First-principles data

Compound & Space group & Method & Remark & Result \\
\hline
TiAlH6 & R-3 & PET-OMat-S (machine-learned potential) & doubtful: it relaxed to a cell whose proportions differ from the given one's by over 8% & Voigt–Reuss–Hill shear modulus 18.52 GPa; Hill-averaged Young's modulus 47.02 GPa; elastic stiffness coefficient c11 51.30 GPa; elastic stiffness coefficient c12 10.33 GPa; elastic stiffness coefficient c13 29.53 GPa; elastic stiffness coefficient c33 92.96 GPa \\
ordered Ta0.25Nb1.75Pt & I4mm, No. 107 & DFT-PBEsol & - & formation energy per atom -0.39 eV/atom \\
MgHgSn2As2P2 & C2 & MACE-MPA-0 (machine-learned potential) & - & formation energy per atom -0.14 eV/atom \\
LuSbO3 & R3m, No. 160 & DD-r2SCANH & - & computed E_gap 5.75 eV \\